Calculated properties

With GW (G0W0 from PBE), we obtain for AlGaN$_2$ (P3m1) (+2.4% uniaxial deformation along [0001], cell otherwise fixed) a computed electronic band gap of 3.99 eV.
Calculations on BaLaNiSbO$_6$ (Cm) (external pressure of 8 GPa) with hybrid DFT (HSE06) yield a computed electronic band gap of 4.11 eV.